Computed values

β-Si3N4(0001) with 6.0 NH2 and 6.0 NH per nm², etch step (*N)2(*NH)Si(NH2) + HF(g) → (*N)2(*NH)SiF + NH3(g) (HF replacing NH2), 1.50 nm² cell by HSE06-D3(BJ)//r²SCAN+rVV10 (remark: not checked against measurements) -> adsorption energy of the unreacted molecule (negative = exothermic) -0.72 eV, ΔE_rxn (separated reactants → separated products) -0.89 eV, reaction energy before product desorption, relative to the separated reactants -1.20 eV, desorption energy (E_des) of the gas-phase product 0.31 eV
freestanding MgO thin film with (110) surfaces and 10 cation layers derived from the Fm-3m rocksalt structure, 2×2 cell, with 2 × (O replaced by 2 F) on each face per 50 Å² cell by r²SCAN+rVV10 (remark: not checked against measurements) -> separation of cation layers 1 and 2 (layer 1 outermost, mean of the two faces) 1.496 angstrom, separation of cation layers 2 and 3 (layer 1 outermost, mean of the two faces) 1.473 angstrom, separation of cation layers 3 and 4 (layer 1 outermost, mean of the two faces) 1.489 angstrom, separation of cation layers 4 and 5 (layer 1 outermost, mean of the two faces) 1.475 angstrom, separation of cation layers 5 and 6 (layer 1 outermost, mean of the two faces) 1.486 angstrom